Compound & Space group & System & Functional & Remark & Result & experiment \\
\hline
NiFe & Fd-3m & - & GGA-PBEsol & - & mass density 8.790 g/cm3; mean nearest-neighbour (NN) spacing 2.483 Å; lattice parameter along the a axis 7.022 Å & NiFe (tetrataenite, P4/mmm): density = 8.275 g/cm³ (calculated from cell) \\
triclinic LiAgCO$_3$ & P1 & P1 site ordering, fraction of unlike pairs = 50% & GGA-PBEsol & - & mass density 4.152 g/cm3; mean nearest-neighbour (NN) spacing 1.541 Å; lattice parameter along the a axis 5.258 Å; b-axis length 6.159 Å; length of lattice vector c 9.264 Å & - \\
cubic KMo$_2$S$_6$ & Fd$\bar{3}$m & - & GGA-PBE & - & mass density 2.814 g/cm3; mean nearest-neighbour (NN) spacing 2.541 Å; lattice parameter along the a axis 12.60 Å; mean distance between the molybdenum site and the 6 closest atoms 2.369 Å & - \\
In3Al3N4Sb2 & P3m1 & - & r²SCAN & - & mass density 5.514 g/cm3; mean nearest-neighbour (NN) spacing 2.228 Å; lattice parameter along the a axis 3.423 Å; length of lattice vector c 21.52 Å; mean distance between the antimony site and the 4 closest atoms 2.991 Å & - \\
rhombohedral ZnMnS$_2$ & R3m & - & GGA-PBEsol & not the ground state & mass density 3.793 g/cm3; mean nearest-neighbour (NN) spacing 2.338 Å; lattice parameter along the a axis 3.847 Å; length of lattice vector c 18.90 Å; mean distance between the zinc site and the 4 closest atoms 2.339 Å & - \\
cubic Fe$_5$Co$_3$ & Im$\bar{3}$m & +0.8% isotropic strain within the (001) plane & GGA-PBEsol & - & mass density 8.540 g/cm3; mean nearest-neighbour (NN) spacing 2.433 Å; smallest first-neighbour distance of iron 2.433 Å; longest center-to-vertex distance in the Fe coordination polyhedron 2.433 Å; ε$_{zz}$ (z normal to the (001) plane) -0.841 % & - \\
L11 PtAg & R-3m & - & GGA-PBE & - & mass density 15.34 g/cm3; mean nearest-neighbour (NN) spacing 2.809 Å; lattice parameter along the a axis 2.809 Å; length of lattice vector c 14.39 Å; mean distance between the silver site and the 12 closest atoms 2.852 Å & - \\
hexagonal KMgCO$_3$F & P$\bar{6}$m2 & - & r²SCAN & - & mass density 2.724 g/cm3; mean nearest-neighbour (NN) spacing 1.674 Å; lattice parameter along the a axis 4.995 Å; length of lattice vector c 4.017 Å; mean distance between the magnesium site and the 2 closest atoms 2.008 Å & - \\
tetragonal Pt$_2$NCl & P4$_2$ & - & GGA-PBE & - & mass density 8.690 g/cm3; mean nearest-neighbour (NN) spacing 2.012 Å; smallest first-neighbour distance of chlorine 2.330 Å; longest center-to-vertex distance in the Cl coordination polyhedron 2.488 Å & - \\
cubic Bi$_2$O$_3$ & Fd$\bar{3}$m & - & r²SCAN+D3(BJ) & - & mass density 8.848 g/cm3; mean nearest-neighbour (NN) spacing 2.117 Å; lattice parameter along the a axis 11.19 Å; mean distance between the bismuth site and the 3 closest atoms 2.117 Å & Bi2O3 (bismite, P21/c): density = 9 g/cm³ \\
monoclinic SnSi$_2$GeS$_8$ & P2 & - & GGA-PBEsol & - & mass density 2.542 g/cm3; mean nearest-neighbour (NN) spacing 2.179 Å; lattice parameter along the a axis 5.877 Å; b-axis length 8.635 Å; length of lattice vector c 6.488 Å; conventional unit cell angle β 90.31 deg & - \\
hexagonal SiSn & P6$_3$mc & - & GGA-PBEsol & - & mass density 4.528 g/cm3; mean nearest-neighbour (NN) spacing 2.592 Å; lattice parameter along the a axis 4.226 Å; length of lattice vector c 6.960 Å; shortest distance between tin and a neighbouring atom 2.592 Å & - \\
orthorhombic W$_2$IrAg & Pmm2 & - & GGA-PBE & - & mass density 17.68 g/cm3; mean nearest-neighbour (NN) spacing 2.781 Å; lattice parameter along the a axis 2.785 Å; b-axis length 4.535 Å; length of lattice vector c 4.967 Å; mean distance between the silver site and the 12 closest atoms 2.813 Å & - \\
TaN & P63mc & - & GGA-PBEsol & - & mass density 12.64 g/cm3; mean nearest-neighbour (NN) spacing 1.968 Å; lattice parameter along the a axis 3.124 Å; length of lattice vector c 6.061 Å; shortest distance between tantalum and a neighbouring atom 1.968 Å & TaN (hexagonal, P-62m): density = 14.36 g/cm³ (theoretical (X-ray) density) \\
cubic perovskite CsSnI$_3$ & - & ε_[001] = +1%, uniaxial & r²SCAN & - & mass density 4.282 g/cm3; mean nearest-neighbour (NN) spacing 3.383 Å; smallest first-neighbour distance of tin 3.118 Å; longest center-to-vertex distance in the Sn coordination polyhedron 3.153 Å; mean transverse normal strain -0.114 % & - \\
HfZrO4 & Cmmm & - & r²SCAN & - & mass density 7.307 g/cm3; mean nearest-neighbour (NN) spacing 2.085 Å; lattice parameter along the a axis 6.842 Å; b-axis length 6.858 Å; length of lattice vector c 3.233 Å; shortest distance between zirconium and a neighbouring atom 2.102 Å & - \\
orthorhombic Ti$_2$SiSn & Pmmm & - & GGA-PBEsol & - & mass density 6.054 g/cm3; mean nearest-neighbour (NN) spacing 2.738 Å; lattice parameter along the a axis 3.784 Å; b-axis length 3.957 Å; length of lattice vector c 4.443 Å; mean distance between the tin site and the 12 closest atoms 2.877 Å & - \\
monoclinic Mg$_3$CdHg$_2$Te$_6$ & Pm & - & GGA-PBE & - & mass density 5.264 g/cm3; mean nearest-neighbour (NN) spacing 2.834 Å; lattice parameter along the a axis 8.063 Å; b-axis length 4.661 Å; length of lattice vector c 11.35 Å; conventional unit cell angle β 90.04 deg & - \\
PbTiO3 & R3m & - & GGA-PBE & - & mass density 7.783 g/cm3; mean nearest-neighbour (NN) spacing 1.997 Å; lattice parameter along the a axis 5.640 Å; mean distance between the lead site and the 12 closest atoms 2.859 Å & PbTiO3 (tetragonal, P4mm): density = 7.999 g/cm³ (single crystal) \\
trigonal Au$_3$In & P$\bar{3}$m1 & - & GGA-PBEsol & - & mass density 15.84 g/cm3; mean nearest-neighbour (NN) spacing 2.821 Å; lattice parameter along the a axis 3.133 Å; length of lattice vector c 8.702 Å; mean distance between the gold site and the 12 closest atoms 2.978 Å & - \\
tetragonal NaTi$_2$CAs & P4mm & - & GGA-PBEsol & - & mass density 3.588 g/cm3; mean nearest-neighbour (NN) spacing 2.254 Å; lattice parameter along the a axis 4.034 Å; length of lattice vector c 5.850 Å; mean distance between the arsenic site and the 4 closest atoms 2.550 Å & - \\
cubic SrSnO$_3$ & Pm$\bar{3}$m & - & GGA-PBE & - & mass density 6.119 g/cm3; mean nearest-neighbour (NN) spacing 2.221 Å; lattice parameter along the a axis 4.102 Å; mean distance between the tin site and the 6 closest atoms 2.051 Å & SrSnO3 (orthorhombic, Pnma): density = 6.56 g/cm³ (powder, X-ray density) \\
spinel ZnIn$_2$O$_4$ & - & ε_[001] = -1.2%, uniaxial & GGA-PBE & - & mass density 6.449 g/cm3; mean nearest-neighbour (NN) spacing 2.095 Å; smallest first-neighbour distance of zinc 2.054 Å; longest center-to-vertex distance in the Zn coordination polyhedron 2.054 Å; mean transverse normal strain 0.426 % & - \\
SrTl & Pm-3m & - & r²SCAN & doubtful & mass density 7.198 g/cm3; mean nearest-neighbour (NN) spacing 3.524 Å; mean distance between the thallium site and the 8 closest atoms 3.524 Å & - \\